Simulation summary

formula, symmetry, case, method, bulk modulus B [GPa], observed
Ta3MoW2C3, P3m1, -, DFT (PBEsol), 295, -
LiScHf2O6, R3, on the lattice of LiScPb2O6, DFT (PBEsol), 104, -
Rb2AgCoCl6, P-3m1, -, DFT (PBEsol), 12, -
B2 InY, Pm-3m, -, r2SCAN meta-GGA, 62, -
AgSbTe2, Cmmm, -, r2SCAN meta-GGA, 54, AgSbTe2 (Fm-3m): bulk modulus = 45 GPa
HfCr3Al2C2, P3m1, -, r2SCAN meta-GGA, 180, -
Mg2Ga2Te2Se3, P-3m1, -, optPBE-vdW, 29, -
AuPbSb, F-43m, -, optB88-vdW, 61, -
Mo2Se3Te, Cm, -, rVV10, 42, -
W5RuNi2, P-4m2, -, PET-OMat-S (machine-learned potential), 274, -
Sc3CP, Cmcm, -, HSE06 hybrid DFT, 115, -
La2Rh3Hg, R-3m, -, r2SCAN meta-GGA, 121, -